Calculated properties

DFT-r2SCAN predicts that amorphous Ga-Sn-Zn-O (Ga:Sn:Zn = 1:2:4) (remark: a learned potential made the glass; not checked against measurements) has a 4-fold coordinated Ga fraction of 60 %, a 5-fold coordinated Ga fraction of 38 % and a 6-fold coordinated Ga fraction of 2 %.